With DFT-PBEsol, we obtain for Bi2Ca5OSe (space group #123) a theoretical band gap of 0.77 eV.
Calculations on Li8Si (space group #139) with DFT-HSE06 yield a theoretical band gap of 0.00 eV.
Calculations on Zr3Se (space group #63) with DFT-HSE06 yield a theoretical band gap of 0.00 eV.
Calculations on C32H34N2O2S2 (space group P-1) with DFT-PBEsol yield a theoretical band gap of 0.63 eV.
With DFT-r2SCAN, we obtain for CoHfSi (space group #62) (+1% biaxial strain in the (010) plane) a theoretical band gap of 0.00 eV.
With DFT-HSE06, we obtain for Y2ZnSnO6 (space group C2/m) a theoretical band gap of 4.26 eV.
With DFT-PBEsol, we obtain for HfTiCN (space group #160) a theoretical band gap of 0.00 eV.
With DFT (LDA), we obtain for Zn4Cd2Mg6Te3Se9 (space group #6) a theoretical band gap of 0.53 eV.
With DFT (LDA), we obtain for Fe3VTa2 (space group #166) (spins 120° order) a theoretical band gap of 0.00 eV.
With HSE03, we obtain for Nb3Ru6AlAg2 (space group Immm) a theoretical band gap of 0.00 eV.
Calculations on C5H5N3Te (space group #2) with MS1 yield a theoretical band gap of 1.52 eV.
With PBEsol+D3, we obtain for Cd3Mg3S4Se2 (space group #156) (-3% biaxial strain in the (0001) plane) a theoretical band gap of 1.29 eV.
With optB86b-vdW, we obtain for Ti6O (space group P-31m) (-3.6% biaxial strain in the (11-20) plane) a theoretical band gap of 0.00 eV.
With SCAN, we obtain for TiC (space group P63/mmc) (at 2 GPa) a theoretical band gap of 0.00 eV.
With optB88-vdW, we obtain for ZrMn2P2 (space group I4/mmm) a theoretical band gap of 0.00 eV.
Calculations on CoAgCl3 (space group #36) with r²SCAN+D3(BJ) yield a theoretical band gap of 1.32 eV.